Compound  Space group  Case  Theory  Mean nearest-neighbour distance [Å]  Film thickness t from the outermost nuclear positions [Å]  Closest atom–atom distance [Å]
molybdenum cobalt silicide (MoCoSi)  No. 216  (110)-oriented surface, 7.8 Å thin film  PBEsol  2.304  6.059  2.248